Calculated properties

DFT (r2SCAN) gives C at the Si position adjacent to F at the O position in quartz (silicon dioxide) [P3_221] (net spin moment: 0 μB for charge +1, 1 μB for charge 0, metastable defect configuration for charge +1) (remark: it has rearranged away from the named sites; such energies were too low in their lab check) a vertical emission energy for radiative electron capture at charge state +1 of 0.60 eV, a vertical photoionisation energy for electron release from charge state 0 of 5.08 eV, a vertical emission energy for radiative hole capture at charge state 0 of 1.53 eV and an optical ionization energy (vertical) for hole detrapping from charge +1 of 6.01 eV. rev-vdW-DF2 gives the band of the O-H stretch of hydrogen-bonded OH bonded to two Hf (the lower in wavenumber of 2 such; one mode per cell) at the reacting site after the step O-H* + MoF6 → O-MoF5* + HF on hydroxylated m-HfO2(-111) surface (OH coverage: 2.3 nm⁻² terminal, 2.3 nm⁻² bridging) (supercell cross-section 1.3 nm²) (remark: other bonds also changed, which the equation doesn't show; the product may have lower forms) an average length of the stretching bonds of 1.009 Å.